bulk ZrO2 in P21/c, etch reaction ZrO2(s) + 4 iPrOH(g) → Zr(OiPr)4(g) + 2 H2O(g) / r²SCAN+rVV10 (remark: the last uptake includes an O atom's return to its site) / overall reaction energy per removed atom: 1.69 eV